First-principles data

the entrance-channel complex of the gas-phase RhCl3 + NH3 → RhH(NH2)Cl3 oxidative addition (singlet state) was studied in PW6B95-D3(BJ)//ωB97X-D3(BJ) (remark: not checked against measurements; a ground state's spin is unsure), where its enthalpy relative to the separated reactants at 298 K equals -137.2 kJ mol⁻¹. Within transition-state theory with Eckart tunneling on PBE0-D3(BJ)//ωB97X-D3(BJ), the bimolecular gas-phase exchange NbF5 + SiH2I2 → NbF4I + SiH2FI (remark: not checked against measurements) is found to have a base-10 logarithm of the limiting high-pressure rate constant k∞ in cm³ molecule⁻¹ s⁻¹ at 100 °C of -22.3, a base-10 logarithm of the limiting high-pressure rate constant k∞ in cm³ molecule⁻¹ s⁻¹ at 200 °C of -20.7, a base-10 logarithm of the limiting high-pressure rate constant k∞ in cm³ molecule⁻¹ s⁻¹ at 300 °C of -19.6 and a base-10 logarithm of the limiting high-pressure rate constant k∞ in cm³ molecule⁻¹ s⁻¹ at 400 °C of -18.9. Substitutional P on the O site in magnesia (MgO) (chemical potentials referenced to the elemental phases) was studied in rev-vdW-DF2 with HSE06 band edges (remark: not checked against measurements), where its formation energy (EF = Eg/2) equals 10.34 eV and its lowest-formation-energy charge state at midgap equals 0.00 e. A Ga atom (bonded to 5 O; 3.90 Å from the defect) at an O vacancy holding one H (charge +1; as H on metal; the missing O was bonded to 2 Ga and 2 Zn; nearest metals Ga at 1.9 Å, Zn at 2.0 Å, Zn at 2.3 Å, Ga at 2.4 Å and Ga at 3.2 Å) in amorphous Ga-Zn oxide (Ga:Zn = 5:1) was studied in DFT-r2SCAN (remark: such values missed their lab check; a learned potential made the glass; the sign means little, as η is near 1), where its NQCC C_Q for Ga-71 equals 27.3 MHz and its electric field gradient asymmetry parameter equals 0.97. the reaction Ru(chd)(CO)2* → Ru(CO)2* + chd* on Ru/Si-terminated CsCl-type RuSi(110) (chd: 1,3-cyclohexadiene) was studied in r2SCAN+rVV10//rev-vdW-DF2 (remark: the same calculation in rev-vdW-DF2 missed its lab check), where its forward barrier Ea,fwd, referenced to the adsorbed reactant equals 1.46 eV. The reaction La* + 3 F* + 2 Zn(C2H5)2(g) → La vacancy + LaF(C2H5)2(g) + 2 ZnF(C2H5)(g) at a top La atom (originally bonded to 9 F) on LaF3(0001) (1.33 nm² cell) was studied in rev-vdW-DF2//r2SCAN+rVV10 (remark: r2SCAN+rVV10 missed its lab check on which materials etch), where its energy of the overall reaction per atom removed equals 8.30 eV. the reaction Ru(C6H6)* + O* → Ru(cyclo[CCHCHCHCHCH])* + OH* on Ru(10-11) was studied in optB88-vdW//rev-vdW-DF2 (remark: the same calculation in rev-vdW-DF2 missed its lab check), where its activation energy relative to the separately adsorbed reactants equals 1.58 eV. a free-standing (100) film of 6 cation layers cut from antipolar orthorhombic (Pbca) Hf0.5Zr0.5O2 (indexed on a 10.0 × 5.2 × 5.1 Å cell, Hf and Zr in alternate planes, with 1 H2O taken up on each face per 27 Å² cell) was studied in r2SCAN+rVV10 (remark: not checked against measurements; sensitive to the arrangement of H), where its size of the vacuum-level shift from one face to the other equals 0.00 eV and its shift in bulk-based ionization potential from the bare-slab value (averaged over both surfaces) equals -0.87 eV. Within r2SCAN+rVV10//rev-vdW-DF2, surface decomposition of W(CH)* to W* + CH* over W(110) (remark: the same calculation in rev-vdW-DF2 missed its lab check) is found to have a forward barrier Ea,fwd, referenced to the adsorbed reactant of 0.08 eV. Within PBE0-D3(BJ)/SMD//B3LYP-D4 with 12 explicit outer waters, the acid dissociation [Co(C6H6O7)(H2O)3] ⇌ [Co(C6H5O7)(H2O)3]⁻ + H⁺ in water (ligand, in any protonation state: citrate) (remark: the same calculation in ωB97M-V/SMD missed its lab check; the method's mean absolute error on like measurements is 2.2 log units) is found to have an acid ionization constant (pK_a) at 25 °C of 3.1. Within ωB97M-V//r2SCAN+rVV10, the reaction Zn* + NMe3(g) → Zn(NMe3)* at a top Zn atom (originally bonded to 4 F and 1 O) on fluorinated wurtzite ZnO (10-10) surface with an F coverage of 11.9 nm⁻² (surface area of 1.34 nm² per cell) (remark: not checked against measurements; a state may be metastable; the surface is metastable, as it has a lower form) is found to have a reaction energy of the ligand uptake step of -1.24 eV. (Mg, Ti)-codoped w-GaN with Mg on 16.7% and Ti on 16.7% of cation sites ((0001) layer biaxially strained by 0%, one Ga32Mg8Ti8N48 quasirandom cell, no configurational averaging) was studied in DFT-r2SCAN (remark: not checked against measurements), where its static relative permittivity εr normal to c at constant strain equals 10.85 and its clamped static relative permittivity along the c axis equals 12.58. Within B2GP-PLYP-D3(BJ)//ωB97X-D3(BJ), the gas-phase dissociative ionization e⁻ + InMe(NEtMe) → InMe + NEtMe⁺ (rearranged) + 2 e⁻ (remark: not checked against measurements) is found to have a thermodynamic threshold (T = 0 K) of 6.24 eV. Within DFT-r2SCAN, substitutional Mg on the Si site neighboring substitutional B on the Si site in low quartz (silicon dioxide) (charge -1, C1 symmetry, local vibrational mode: the 3rd highest of 4, in a phonon gap) (remark: its lab check passed, but had no case like this) is found to have a Δω_harm (¹¹B→¹⁰B at defect B) of 7.4 cm⁻¹. SiMe4 adsorbed on hydroxylated bixbyite Y2O3(111), with 3.1 bridging OH per nm² (intact molecule, surface coverage 0.52 nm^-2) was studied in RPBE-D3//r2SCAN+rVV10 (remark: not checked against measurements), where its adsorption energy, negative when adsorption is favourable equals -0.63 eV. the second transition state in the aqueous cleavage of the Si-C bond of Si(OH)F2-CH3 (a cluster model of a low-k organosilicate) by water (3 further explicit waters, in pure water, associative path; at this point: Si-C breaks and 2 H transfers) was studied in ωB97M-V/SMD//B3LYP-D4, where its Wiberg bond index of the Si–C bond to the leaving group equals 0.44, its IAO charge on the central Si atom equals 1.92 e and its IAO charge q(C) of the leaving atom equals -0.90 e. Within r2SCAN-D4//ωB97X-D3(BJ), dissociative ionization of gaseous Se(SiH3)Cl into Se(SiH3) + Cl⁺ + 2 e⁻ by electron impact (remark: not checked against measurements) is found to have a thermodynamic threshold (T = 0 K) of 15.57 eV. Within DFT-r2SCAN, a Ga atom (bonded to 5 O; 3.32 Å from the defect) at an O vacancy (charge +2; the missing O was bonded to 3 In and 1 Ga; nearest metals Ga at 2.1 Å, In at 2.2 Å, In at 2.6 Å, In at 2.6 Å and Ga at 3.3 Å) in amorphous In-Ga mixed oxide with a molar In-to-Ga ratio of 2:1 (remark: such values missed their lab check; a learned potential made the glass) is found to have a NQCC C_Q for Ga-71 of -9.5 MHz and an electric field gradient asymmetry parameter of 0.68. The reaction RuCpEt(CO)2 → Ru(C5H5)Et(CO)* + CO (RuCpEt(CO)2 = dicarbonyl(cyclopentadienyl)(ethyl)ruthenium) at a full inhibitor layer of acetic acid (bound by AcOH + NH2* → C2H3O2* + NH3; 4.3 per nm²), less one molecule per cell, on a-Si3N4 with 4.3 NH2/nm² and 4.3 NH/nm² (A = 1.16 nm² per cell) was studied in r2SCAN+rVV10 (remark: an unconfirmed saddle; one patch of a glass that a learned potential made; the slab has a lower form), where its transition-state Ru–N distance (reacting atoms) equals 2.71 angstrom and its transition-state Ru–C distance (reacting atoms) equals 2.78 angstrom. Within r2SCAN with semicore states, an O atom (bonded to 2 In and 2 Zn at 1.97 to 2.15 Å) in amorphous In-Zn mixed oxide with a molar In-to-Zn ratio of 1:1 (quenched sample no. 4, free of defects) (remark: such values missed their lab check; a learned potential made the glass; the sign means little, as η is near 1) is found to have a NQCC C_Q for ¹⁷O of 3.08 MHz. the SiHF3 + H2O reaction yielding SiF3(OH) + H2 in water (undissociated solutes at 1 mol L⁻¹ in pure water, no explicit solvent molecules) was studied in LC-ωPBE-D3(BJ)/SMD//B3LYP-D4 (remark: checked against only a few measurements), where its reaction Gibbs energy ΔrG at 25 °C equals -80.9 kJ mol⁻¹. Within r2SCAN+rVV10, polar orthorhombic (Pca21) ZrO2 ((101)-oriented film, +2% biaxial strain) is found to have an average Bader charge per Zr atom of 2.69 e and an average Bader charge per O atom of -1.35 e. Within ωB97M-V//ωB97X-D3(BJ), gaseous Co(NH2)2 (name: diamidocobalt) (remark: not checked against measurements; spin-contaminated) is found to have an ionisation energy (vertical) of 8.34 eV. w-GaN:Sc with Sc at 33.3% of cation sites (fully relaxed Ga32Sc16N48 supercell, one special quasi-random structure) was studied in DFT-HSE06 (remark: not checked against measurements), where its √(C33^D/ρ) equals 7.20 km/s. a freestanding HfO2 membrane with (011) faces and 8 cation layers, derived from the monoclinic P21/c polymorph (each surface carrying 3 added NH3 per 37 Å²) was studied in LDA on r2SCAN+rVV10 geometries (remark: not checked against measurements), where its surface energy γ (mean of both faces, relative to the crystal and free NH3 at 0 K) equals -0.02 J/m^2, its energy measured from the monoclinic (P21/c) bulk and a reservoir of free NH3 at 0 K equals -5.8 meV per cation and its E_ads per NH3 on the clean slab (negative if exothermic) equals -1.436 eV. Within r2SCAN with HSE06 band edges, an interstitial N atom in calcium fluoride (CaF2) (Fm-3m) (at the chemical-potential limit giving the lowest formation energy, Δμ(N) = -1.03 eV (elemental reference)) (remark: a lower state may be missing; an unsure finite-size correction; not checked against measurements) is found to have an energy of formation for net charge +3 with the electron chemical potential at the VBM of 2.42 eV. Within r2SCAN+rVV10, AlMe2Cl adsorbed on GaN(10-10), with one OH on each top Ga and one H on each top N (coverage 1.01 per nm², intact) is found to have a Bader charge on the adsorbate (net, positive for electron loss) of 0.03 e and a vacuum level shift ΔE_vac due to adsorption of 0.61 eV. The reaction Ti-O + H2O → Ti-OH + H-O of one molecule with one Ti-O bond in vitreous TiO2 (one bond selected for low E_product, r = 1.82 Å, θ(Ti–O–Ti) = 146°, nearest neighbors of attacked Ti: 5 O, of leaving O: 2 Ti) was studied in PBE0-D3(BJ) on r2SCAN+rVV10 geometries (remark: a learned potential made the glass), where its theoretical Eg (Γ point, unreacted cell without the molecule) equals 4.96 eV and its theoretical Γ–Γ gap of the periodic cell at the reactant-complex geometry equals 4.89 eV. Within ωB97M-V//ωB97X-D3(BJ), gaseous MoMeF4⁻ (triplet, anion of: tetrafluoro(methyl)molybdenum) (remark: the singlet is spin-contaminated, so the true gap is probably about twice this) is found to have a triplet-to-singlet electronic energy change of 0.39 eV. A Si vacancy neighboring a substitutional Ga atom in silicon (Si) (charge +1, atom: Si with 3 Si at 2.34 to 2.37 Å and 1 Ga at 2.37 Å, 2.4 Å from the defect) was studied in HSE06 ΔSCF on r2SCAN geometries (remark: such values missed their lab check; one k-point can split like atoms by about 0.3 eV; the frozen core may make Si's shifts 10 to 20% too large), where its Si 2p BE shift vs. pristine crystal equals -0.08 eV. Within rev-vdW-DF2, C adlayer on the Si-terminated NbSi2(10-12) surface (in-plane cell area 1.53 nm²) is found to have a work function of the adsorbate-covered surface at 0.7 per nm² of 4.89 eV and an adsorbate Bader charge, averaged over the adlayer, at 0.7 adsorbates/nm² of -2.29 e. Within B2GP-PLYP-D3(BJ)//ωB97X-D3(BJ), electron-impact cracking of AlH3(C2H4) gas to AlH2(C2H4)⁺ + H + 2e⁻ (remark: not checked against measurements) is found to have a thermodynamic threshold (T = 0 K) of 9.55 eV.